| Formula | Space group | System | Theory | Result |
|---|---|---|---|---|
| ZrTiGe2Te2 | P4mm | neutral Zr-on-Ti antisite, 24-atom cell, from the pure elements | SevenNet-0+D3(BJ) (machine-learned potential) | defect formation energy -0.4 eV |
| LaHfGe3 | P63/mmc | - | PET-MAD-S 1.6 (machine-learned potential) | bulk modulus 87 GPa |
| Y2HfO5 | Cmcm | (001) surface, 5.4 Å film | GGA-PBEsol | surface energy 1.4 J/m² |
| Nb2WMo | Fm-3m | (110) surface, 9.0 Å film | GGA-PBEsol | surface energy 2.9 J/m² |
| BaZnAlSi2 | I-4m2 | neutral silicon vacancy, 25-atom cell, from the pure elements | r2SCAN+SOC | defect formation energy 1.0 eV |
| Ti4CoGe3 | I4/mcm | (101) surface, 6.6 Å film | GGA-PBEsol | work function 4.0 eV |
| Fr4ZnP2 | R-3m | neutral francium vacancy (6-fold site), 28-atom cell | r2SCAN+D3(BJ) | computed widest gap near the Fermi level 0.763 eV; computed gap between filled and empty levels 0.000 eV |
| Sc3CoIn3Ge2 | P-62m | (10-10) surface, 6.1 Å film | SevenNet-0 (machine-learned potential) | surface energy 0.9 J/m² |
| NaTlS3 | Cm | chlorine-for-sulfur substitution (next to 2 S), 1 in 18 | r²SCAN | mean distance from the doped site to its 2 nearest neighbours 2.674 Å; change in volume per atom 5.474 % |
| RbBeI3 | C2/m | (001) surface, 12.0 Å film | HSE | surface energy 0.0 J/m² |
| Sc5Pd4Al(110) surface | P4/mmm | 9.3 Å film | r²SCAN | mean distance to the nearest neighbour 2.741 Å; distance between the film's outermost nuclei 7.196 Å; shortest distance between two atoms 2.638 Å |
| Ba3Er2O5Cl2 | I4/mmm | - | r²SCAN | largest spin moment on one atom 2.924 μB |
| Nb6SnS8 | P-3 | chlorine-for-sulfur substitution (4-fold site), 1 in 24 | HSE03 | density of states within about 0.4 eV of the Fermi level 0.174 states/eV per atom |
| Cu3AsSe4 | Pmn2_1 | neutral copper vacancy (site 1 of 2), 32-atom cell | r²SCAN | density of states within about 0.4 eV of the Fermi level 0.332 states/eV per atom |
| Ba2CuGa3Al4 | P-4m2 | neutral barium vacancy, 30-atom cell | r²SCAN | density of states within about 0.4 eV of the Fermi level 0.368 states/eV per atom |
| NbRhNi4 | F-43m | - | r²SCAN | density of states within about 0.4 eV of the Fermi level 1.085 states/eV per atom |
| Ba2SrIn2P4 | C2/m | - | GGA-PBEsol | energy of formation -0.8 eV per atom |
| Ag2Sn2SiGeSe8 | C2 | - | MACE-MPA-0 (machine-learned potential) | volume 29 Å³ per atom |
| RbSb | P212121 | (001) surface, 19.1 Å film | SevenNet-l3i5 (machine-learned potential) | surface energy 0.1 J/m² |
| Cs2SnBrI3 | Immm | (100) surface, 11.5 Å film | HSE | electron affinity 3.1 eV |
| MoO3 | P4/nmm | - | PET-OMat-S (machine-learned potential) | bulk modulus 84 GPa |
| Ti6W3CoNi2 | Cmmm | - | r²SCAN | mean distance to the nearest neighbour 2.637 Å; lattice constant a 4.379 Å; lattice constant b 13.13 Å; lattice constant c 6.097 Å; mean distance from Co to its 8 nearest neighbours 2.633 Å; mean distance from Ni to its 8 nearest neighbours 2.647 Å |
| SrLaIr2Ga2(11-20) surface | P-3m1 | 4.3 Å film | HSE | work function 2.9 eV |
| Cu4ZnSn | F-43m | cadmium-for-tin substitution, 1 in 4 | LDA | density of states within about 0.4 eV of the Fermi level 0.356 states/eV per atom |